AgTiO2 (C2/m)
functional: r²SCAN+U
remark: the magnetic order is undecided
net moment: 0.01 μB per atom

tetragonal HfNi2O4 (P41)
functional: r²SCAN+U
net moment: 0.00 μB per atom